When Rb2AgInF6 (space group I4/m, No. 87) is calculated with DFT-HSE06, the cell volume per atom is 18 Å^3/atom.
We ran rev-vdW-DF2 on BaCd2 (space group Imma) and found that its cell volume per atom is 31 Å^3/atom.
When tantalum heminitride (space group Pnnm, No. 58) is calculated with DFT-r2SCAN, the cell volume per atom is 13 Å^3/atom.
We ran DFT-r2SCAN on LiYCu2As2 (space group P-3m1, No. 164) and found that its cell volume per atom is 16 Å^3/atom.